Calculated properties

r²SCAN+rVV10 predicts that BaSr2As2 [P-3m1] has a calculated direct-gap volume deformation potential a_V of -0.37 eV and a bulk modulus B of 29.9 GPa.

r²SCAN+U gives Ni3O16P4Sb [Pm, monoclinic] a bulk modulus K of 66 GPa.

r²SCAN+U gives Cu2Mn(PO4)2 [P1] an electric field gradient V_zz at Mn of -4.70 ×10²¹ V/m², an EFG asymmetry parameter η at the Mn site of 0.67, a magnitude of the Mn quadrupole coupling constant of 37.5 MHz and a highest NQR transition frequency for Mn of 10.5 MHz.

r²SCAN gives Nb2O23Rb4Si8 [P-1, triclinic] an elastic modulus c24 of -12.8 GPa, an elastic modulus c25 of 0.5 GPa, an elastic modulus c26 of -5.6 GPa, an elastic modulus c34 of 5.0 GPa, an elastic modulus c35 of 1.0 GPa and an elastic modulus c36 of 11.2 GPa.